DFT (PBEsol) gives InP (+2.4% [110] uniaxial strain) an energy relative to the unstrained cell of 3.845 meV/atom and a uniaxial stress, positive in tension of 2.009 GPa.
r2SCAN meta-GGA gives MgTiGa2 (P4/mmm, tetragonal) a formation energy of -0.4 eV/atom.
HISS gives RuPdSi2 (Fm-3m, cubic) a density of states within about 0.2 eV of the Fermi level of 0.623 states/eV per atom, a mean Fermi velocity of 5.295 10⁵ m/s, an elastic constant C11 of 143.6 GPa, an elastic constant C12 of 282.7 GPa and an elastic constant C44 of 38.29 GPa.
MACE-MPA-0 (machine-learned potential) gives TiCu2Pt (P4mm, tetragonal) a formation energy of -0.3 eV/atom.
DD-RSH-CAM predicts that RbPtO6I (P312, trigonal) has a calculated smallest direct gap of 5.860 eV.
DFT (PBEsol) gives RbNiSe2 (I-4m2, tetragonal) an elastic constant C13 of 24.58 GPa, an elastic constant C33 of 37.21 GPa, an elastic constant C44 of 23.70 GPa, a Poisson's ratio (Hill average) of 0.238, a longitudinal speed of sound in a polycrystal of 3.561 km/s and a transverse speed of sound in a polycrystal of 2.089 km/s.
r2SCAN meta-GGA predicts that Au4GaAl3 (P4/mmm, tetragonal) has a calculated band gap of 0.0 eV.
optPBE-vdW predicts that CuAg (P-3m1, trigonal) has a bulk modulus of 101 GPa.
OFR2 predicts that Ag2Cu (P4/nmm, tetragonal) has a density of states within about 0.2 eV of the Fermi level of 0.278 states/eV per atom.
rVV10 predicts that SnMoS4 (Cm, monoclinic) (in the SnMoSe4 lattice) (remark: without LO-TO splitting) has a highest zone-center phonon frequency of 341 cm-1.
DFT (PBEsol) predicts that InGa2Al2As5 (Cm, monoclinic) has a formation energy of -0.3 eV/atom.
r2SCAN meta-GGA predicts that PdCu (C2/m, monoclinic) (in the PdAu lattice) has a density of states within about 0.2 eV of the Fermi level of 0.554 states/eV per atom and a mean Fermi velocity of 4.326 10⁵ m/s.